| compound | system | method | remark | result |
|---|---|---|---|---|
| a-InGaZnO4 | reaction Ga-O + NH3 → Ga-NH2 + H-O of one molecule with one Ga-O bond, mean of representative bonds, n = 3 | r2SCAN on r2SCAN+rVV10 geometries | barely checked against measurements; a learned potential made the glass; probably about 0.2 eV too low, to judge by coupled cluster on molecules; the search is unsure in glasses with a metal; at some sites the attacked bond doesn't fully break; at some sites it includes a lasting rearrangement of the glass | transition-state energy (relative to the free gas and the empty glass) 2.54 eV |
| phosphosilicate glass (PSG) with P:Si = 1:8 (Si32P4O74 model) | reaction P=O + HCl → P(Cl)-OH of one molecule with one P=O bond, at an individual P=O group chosen for a low-lying transition state, bond distance 1.45 Å, target P bearing 4 O, the group's O linked to 1 P | r2SCAN on r2SCAN+rVV10 geometries | barely checked against measurements; the glass is a bond-switching model; probably about 0.2 eV too low, to judge by coupled cluster on molecules; the highest of 2 saddles | transition-state energy (relative to the free gas and the empty glass) 1.04 eV; activation barrier (from the molecule's lowest state beside the bond) 1.13 eV |
| a-GeSe | reaction Ge-Se + H2O → Ge-OH + H-Se of one molecule with one Ge-Se bond, for a single 2.43 Å bond selected for its low transition-state energy, attacked Ge coordinated by 2 Se and 2 Ge, leaving Se by 2 Ge, Ge–Se–Ge angle 94° | rev-vdW-DF2 on r2SCAN+rVV10 geometries | barely checked against measurements; a learned potential made the glass; probably about 0.2 eV too low, to judge by coupled cluster on molecules; the highest of 2 saddles | transition-state energy (relative to the free gas and the empty glass) 0.40 eV; activation barrier (from the molecule's lowest state beside the bond) 0.53 eV |
| a-ZnSnO3 | reaction Sn-O + H2O → Sn-OH + H-O of one molecule with one Sn-O bond, one scissile bond of 2.02 Å picked for a low-energy TS, attacked Sn centre bearing 5 O, departing O bearing 1 Zn and 2 Sn at 117° and 141° to the scissile bond | r2SCAN on r2SCAN+rVV10 geometries | barely checked against measurements; a learned potential made the glass; other bonds change too; probably about 0.2 eV too low, to judge by coupled cluster on molecules; the search is unsure in glasses with a metal; the energy may include a settling of the glass | transition-state energy (relative to the free gas and the empty glass) 0.56 eV |
| amorphous SiOₓ with x = 1.75 (modelled as Si40O70) | reaction Si-Si + HBr → Si-Br + H-Si of one molecule with one Si-Si bond, at one 2.38 Å bond picked as typical, with the attacked Si bonded to 3 O and 1 Si, and the leaving Si to 3 O and 1 Si at angles of 107°, 108° and 118° to the bond | r2SCAN+rVV10 | barely checked against measurements; the glass is a bond-switching model; other bonds change too; probably about 0.2 eV too low, to judge by coupled cluster on molecules | transition-state energy (relative to the free gas and the empty glass) 1.48 eV; activation barrier (from the molecule's lowest state beside the bond) 1.39 eV |
| hydroxylated m-HfO2(-111) (2.3 terminal OH, 2.3 bridging OH and 2.3 H2O per nm²) | reaction O-H* + InMe3 → O-InMe2* + CH4 (first ligand exchange), 1.31 nm² slab cell | ωB97M-V//r2SCAN+rVV10 | r2SCAN+rVV10 missed its lab check on barriers | transition-state energy (relative to the separated reactants) -0.36 eV; reverse barrier (from the adsorbed products) 2.09 eV |
| silicon-rich hydrogenated amorphous silicon nitride (SiN:H) with 13% H (modelled as Si52N56H16) | reaction Si-Si + H2 → Si-H + H-Si of one molecule with one Si-Si bond, lowest found in a search over such bonds | PBE0-D3(BJ) on r2SCAN+rVV10 geometries | barely checked against measurements; the glass is a bond-switching model; probably about 0.2 eV too low, to judge by coupled cluster on molecules | transition-state energy (relative to the free gas and the empty glass) 1.29 eV |
| hydrogenated a-C containing 36 atom % H (C96H54 supercell) | reaction C=C + HBr → C(Br)-CH of one molecule with one C=C bond, at one 1.34 Å bond picked as typical, with the attacked C bonded to 1 H and 2 C, and the double bond's other C to 3 C at angles of 113° and 127° to the bond | r2SCAN on r2SCAN+rVV10 geometries | barely checked against measurements; the glass is a bond-switching model; probably about 0.2 eV too low, to judge by coupled cluster on molecules; the highest of 2 saddles | transition-state energy (relative to the free gas and the empty glass) 1.99 eV |